Simulation summary

crystal; symmetry; case; method; remark; depth of the valence band maximum below the vacuum level in semilocal DFT [eV]; χ (semilocal DFT) [eV]
RbZnAlF6; Imma; (101)-oriented surface; r2SCAN+rVV10; -; 7.79; 2.21
NiV2O6; C2/m; (001)-oriented surface; r2SCAN+U+rVV10; -; 7.06; 4.54
PbF3; R-3; (2-1-16)-oriented surface; r2SCAN+rVV10; -; 8.21; 5.25
Na2SrTeI2; I4/mmm; (001)-oriented surface, against: InP; r2SCAN+rVV10; -; 4.90; 2.12
NaLaSi2Te2O12; P312; (0001)-oriented surface; r2SCAN+rVV10; -; 6.54; 2.41
Ba3TeO6; R-3; (01-12)-oriented surface; r2SCAN+rVV10; about 1.0 eV less on a face of like energy; 4.09; 0.78
AuGaO2; R-3m; (01-12)-oriented surface; r2SCAN+rVV10; -; 4.99; 4.69
HfZrO4; P-1; (11-1) surface; r2SCAN+rVV10; -; 7.26; 2.95